According to DFT (r2SCAN), Fe2VAl [I4/mmm] (no spin) has a density ρ of 6.94 g cm⁻³, an E_coh per atom of 4.60 eV/atom and a total density of states (TDOS) at EF of 0.04 per eV per atom.
At the DFT-PBE level, cubic FeVLiGe [F-43m] shows a magnetic moment of 0.00 Bohr magnetons per atom.
At the r2SCAN+rVV10 level, tetragonal La2CsI5 [I4/mcm] shows a computed bandgap of 0.38 eV.
At the DFT (r2SCAN) level, monoclinic NaBH4S4 [Pc] shows a magnetic moment of 0.00 Bohr magnetons per atom.
According to DFT (r2SCAN), tetragonal Pt5FeMn4 [P4/mmm] has a density ρ of 14.28 g cm⁻³, an energy relative to competing phases of 8 meV per atom, an E_coh per atom of 5.27 eV/atom and a total density of states (TDOS) at EF of 0.30 per eV per atom.
At the r2SCAN+U+rVV10 level, monoclinic FeLiK2Cl6 [P2_1/c] shows a computed smallest direct band-gap energy Eg,dir of 2.31 eV.
At the DFT-PBE level, cubic IrMgSb [F-43m] shows a magnetic moment of 0.00 Bohr magnetons per atom.
At the DFT (r2SCAN) level, CeFe6Pd9 [R-3m] shows a maximum local magnetic moment of 3.39 Bohr magnetons, a magnetic polarization J of 1.02 T, an abs((N_↑ − N_↓)/(N_↑ + N_↓)) at EF of 59 % and an energy advantage of parallel spin alignment over the best alternative arrangement of 5 meV per magnetic atom.